DFT results

crystal & theory & shortest distance to an Ir atom at the transition state of the lowest-barrier hop [Å] & h$_{TS}$ of the easiest hop (zero at the clean surface's outermost atom) [Å] & q$_{Bader}$ at the saddle point of the easiest hop [e] & magnitude of the adatom's Hirshfeld magnetic moment (spin only) at the easiest hop's transition state [Bohr magnetons] \\
\hline
one adsorbed Mn atom on an Ir(110) substrate & PBEsol & 2.40 & 1.34 & 0.72 & 4.04 \\